{"formula": "amorphous SiO2 with 4.1 Si-CH3 per nm²", "case": "one impact of a neutral 25 eV Ar atom, incident along the normal, aimed at a point 0.1 Å from the highest Si atom, on a line that passes 1.28 Å from H 1.7 Å above the top and 1.40 Å from C 0.8 Å above the top, slab at 0 K", "xc": "r²SCAN molecular dynamics", "remark": "not checked against measurements; a longer run might end differently; one trajectory, not a mean; a learned potential made the glass", "N_broken (slab bonds, final)": 0.00}
{"formula": "clean (111) surface of platinum", "case": "one impact of a neutral 6.8 eV Xe atom, 30° off-normal incidence, aimed along a line 1.91 Å from one top-layer Pt atom and 0.58 Å from another, substrate temperature 0 K", "xc": "r²SCAN molecular dynamics", "remark": "not checked against measurements; one trajectory, not a mean", "N_broken (slab bonds, final)": 0.00}
{"formula": "bare W(100)", "case": "one impact of a neutral 8 eV He atom, incident along the normal, on a line that passes 1.86 Å from W at the top and 1.99 Å from W at the top, slab at 0 K", "xc": "r²SCAN molecular dynamics", "remark": "not checked against measurements; one trajectory, not a mean", "N_broken (slab bonds, final)": 0.00}
{"formula": "Br-terminated Si(100)-(2×1) (one Br per dimer atom)", "case": "one impact of a neutral 25 eV Ar atom, incident along the normal, aimed at a point 0.1 Å from the highest atom, which is Br, on a line that passes 0.10 Å from Br 2.1 Å above the top and 0.70 Å from Si at the top, slab at 0 K", "xc": "r²SCAN molecular dynamics", "remark": "not checked against measurements; one trajectory, not a mean", "N_broken (slab bonds, final)": 0.00}
{"formula": "clean (111) surface of copper", "case": "one impact of a neutral 50 eV Ar atom, incident perpendicular to a 0 K slab, targeted 0.1 Å from the uppermost Cu atom, undeflected path passing 0.10 Å from a top Cu atom and 1.36 Å from one 2.1 Å below the top", "xc": "r²SCAN molecular dynamics", "remark": "not checked against measurements; a longer run might end differently; one trajectory, not a mean", "number of the slab's bonds left broken (between the atoms that remain, after relaxing)": 11, "number of new bonds in the slab (between the atoms that remain, after relaxing)": 11}